DFT results

PBEsol run on inverse Heusler Mn2CoGe (110), 4.0 Å film finished: average nearest-neighbor distance ⟨dNN⟩ = 2.455 Å, film thickness measured between the outermost atomic centers = 2.820 Å, shortest interatomic distance d_min = 2.422 Å